Computed values

We ran MACE-MPA-0 (machine-learned potential) on the (100) surface of LaPdCuSn2 (P4/nmm) (6.7 Å film) and found that its surface formation energy is 0.88 J/m².

When BaSrPt2In4 (P-1, triclinic) is calculated with DFT (LDA) (remark: doubtful: it includes the strain energy of another functional's geometry), the formation energy from the elements is -0.72 eV per atom.

We ran SevenNet-l3i5 (machine-learned potential) on the (10-10) surface of Ti3Mo3Ge2Si (P-62m) (6.0 Å film) and found that its surface formation energy is 1.89 J/m².

When In(i)^0 in Au4In4Bi3Sb (Cm, monoclinic) (36 atoms per supercell) is calculated with DFT-PBEsol, the greatest distance moved by any host atom is 2.818 angstrom.

We ran v2-sregTM on a (0001)-oriented Mg2PdAl surface (P6_3/mmc, hexagonal) (d_slab = 8.6 Å) and found that its vacuum work function is 3.05 eV.

We ran DFT (r2SCAN) on Te(Ta) in 2Ha-TaSe2 (substitution level 1/8) (remark: doubtful: it includes the strain energy of another functional's geometry) and found that its substitution energy E_sub is 4.07 eV.

We ran DFT-PBEsol on the (100) surface of YFeGe (I4/mmm) (4.0 Å film) and found that its density of states within about 0.2 eV of the Fermi energy is 1.096 states/eV per atom, its spin polarization P close to the Fermi level is -25.30 % and its maximum spin magnetic moment on a single atom is 2.057 μ_B.

We ran DFT-PBEsol on a (100)-oriented Au2Cu surface (Pnma, orthorhombic) (d_slab = 8.3 Å) and found that its vacuum work function is 4.92 eV.

When Co(Nb) in Nb3Se4 (P6_3/m, hexagonal) (substitution level 1/12) is calculated with DFT-PBEsol, the density of states within about 0.4 eV of the Fermi energy is 0.443 states/eV per atom, the spin polarization P close to the Fermi level is -9.39 %, the net μ_spin per cell is 1.301 μ_B and the maximum spin magnetic moment on a single atom is 1.218 μ_B.

When Ag2AuVS4 (I-42m, tetragonal) is calculated with DFT (r2SCAN) (remark: without LO-TO splitting), the highest-frequency Γ mode without LO–TO splitting is 434 cm⁻¹.

When the (11-20) surface of TaNb2VN4 (P-6m2) (4.3 Å film) is calculated with EV93, the density of states within about 0.2 eV of the Fermi energy is 0.784 states/eV per atom.

When a (110)-oriented L21 MnRu2Sn surface (d_slab = 4.3 Å) is calculated with r²SCAN+rVV10 (remark: not the ground state; doubtful), the total magnetic moment per atom is 0.52 μB per atom.